DFT results

transition-state theory on r2SCAN+rVV10 run on Br-covered Ge(111), reaction H2(g) + Br* → H* + HBr(g) (exchange with a surface group; the two bonds swap partners) at a surface Ge atom, 1.25 nm² cell (remark: not checked against measurements; a higher saddle may lie on the way) finished: log10 of the reaction rate per free site in s⁻¹ from the gas at 1 Torr and 300 °C = -14.3, log10 of the reaction rate per free site in s⁻¹ from the gas at 1 Torr and 400 °C = -11.6, log10 of the reaction rate per free site in s⁻¹ from the gas at 1 Torr and 500 °C = -9.5